Simulation summary

## Ti at the Σ5 (310)[001] symmetric tilt grain boundary in fcc Cu, substituting for Cu, 4.95 solute atoms per nm²
r2SCAN results
shortest Ti-Cu contact: 2.63 Å
Bader partial charge on the Ti solute: 1.48 e
increase in normal expansion over the pure, solute-free grain boundary: 0.15 Å